At the WC level, Zr₂HfNb₂N₅ (#160) shows a calculated band gap of 0.00 eV.